formula & symmetry & system & functional & remark & result \\
\hline
CsK3Na4Se2Te2 & I4mm & - & PET-OMat-S (machine-learned potential) & - & atomic volume 34.2 Å³/atom \\
CdZn₂STe₂ & Imm2, #44 & Br_S center, 1 in every 5 substituted & PET-OMAD-S (machine-learned potential) & - & substitution energy E_sub 0.23 eV \\
K2NaScF6 & I4/m & (100) surface, 8.9 Å film & HSE12s & - & IP 8.68 eV \\
Hf₂VS₃Se₃ & Cm, #8 & - & LDA & - & net magnetization 0.12 μB/atom \\
Ti₂Si₃C₅ & Cm, #8 & - & TASK & doubtful & harmonic average of the effective mass of holes over crystal directions 0.826 mₑ \\
ordered CuIn₀.₅Ga₀.₅S₂ & I-42m, #121 & Hg_Cu center, 1 in every 8 substituted & HSE06 & - & computed largest Eg near the Fermi energy 1.124 eV; computed energy gap between occupied and unoccupied states 0.000 eV \\
FeZn & P4/mmm, #123 & - & PET-OMat-S (machine-learned potential) & - & atomic volume 12.7 Å³/atom \\
Sn₅GeSe₆ & C2/m, #12 & (0 1 0) surface, 12.5 Å thick & PBEsol & - & electron affinity χ 4.05 eV \\
NiAl₅ & P-3m1, #164 & (10-10) surface, 7.3 Å thick & MS0 & doubtful: it includes the strain energy of another functional's geometry & surface energy σ 1.08 J/m2 \\
V2Ir9Zn & P4/mmm & Cr substituting for V, 1 in 8 & PBEsol & - & substitution energy E_sub 1.13 eV \\
Ta₂W & I4/mmm, #139 & (0 0 1) surface, 19.5 Å thick & WC & - & E_vac − EF 4.07 eV \\
La₂Rh₃Al & R-3m, #166 & Al_Rh× center, 24-atom cell, chemical potentials of the pure elements & PET-OMAD-S (machine-learned potential) & - & ΔEf 0.60 eV \\
MnIr₃ & I4/mmm, #139 & - & r2SCAN+rVV10 & - & density of electronic states g(E) within roughly 0.4 eV on either side of the Fermi level 0.810 states/eV per atom; largest local spin magnetic moment μ_spin 3.574 Bohr magnetons \\
ordered Ga₀.₅Al₂.₅N₂P & Cm, #8 & Ge_P center (site 2 of 2), 1 in every 8 substituted & r²SCAN & - & length of lattice vector a 17.90 Å; length of lattice vector b 3.319 Å; c-axis lattice parameter 5.420 Å; mean dopant-site bond length (CN = 4) 2.375 Å; volume change per atom 0.359 % \\
ordered Ba₀.₅Ca₀.₅AuAs & P-3m1, #164 & Baᵢ× center, 24 atoms/cell & vdW-DF3-opt1 & doubtful: a label or description may not fit the structure that was computed & computed energy gap between occupied and unoccupied states 0.061 eV \\
LiOsF₆ & R-3, #148 & (10-10) surface, 4.6 Å thick & HSE06 & - & largest local spin magnetic moment μ_spin 1.688 Bohr magnetons \\
TiIrZn₂ & P2₁/m, #11 & (0 1 0) surface, 8.5 Å thick & r²SCAN & - & average nearest-neighbor distance 2.499 Å; vertical distance between the film's topmost and bottommost nuclei 6.763 Å; minimum interatomic distance 2.428 Å \\
Nb₅Si₃ (pentaniobium trisilicide) & Fmmm, #69 & Au_Si center (site 2 of 3), 1 in every 12 substituted & HISS & - & density of electronic states g(E) within roughly 0.4 eV on either side of the Fermi level 0.246 states/eV per atom \\
SrAu₂Zn₂ & Cmme, #67 & - & PBEsol & - & density of electronic states g(E) within roughly 0.4 eV on either side of the Fermi level 0.426 states/eV per atom \\
InBiSe₂ & R3m, #160 & (11-20) surface, 8.4 Å thick & HSEsol & - & electron affinity χ 3.32 eV \\
Fe₃Si (triiron silicide) & P4/mmm, #123 & V_Fe× center (next to 4 Fe and 4 Si), 32-atom cell, Fe-rich growth conditions & PET-OMat-S (machine-learned potential) & - & ΔEf 1.18 eV \\
Y₂Pd₂In & P4/mbm, #127 & (1 0 0) surface, 7.7 Å thick & PBEsol & - & E_vac − EF 3.21 eV \\
HfCoGe₂ & P4/nmm, #129 & (1 0 1) surface, 10.4 Å thick & HSE06 & - & computed band gap 0.00 eV \\
ordered Cd₀.₇₅Hg₀.₂₅Te & Amm2, #38 & In_Hg center, 1 in every 4 substituted & r2SCAN+SOC & doubtful: it includes the strain energy of another functional's geometry & substitution energy E_sub 0.04 eV \\